Simulation summary

crystal, space group, theory, result
tetragonal MnFe2F8, "I-42m, tetragonal", HSE06, sizes of the largest moments within atomic spheres (Mn) 4.20 μB; sizes of the largest moments within atomic spheres (Fe) 4.06 μB
orthorhombic Na2MgCl4, "Pbam, orthorhombic", r2SCAN, bulk modulus 30 GPa